Computed values

## CeFeSb2 (space group C2/m)
r²SCAN results
average QTAIM charge of Ce: 1.46 e
average QTAIM charge of Fe: 0.23 e
average QTAIM charge of Sb: -0.85 e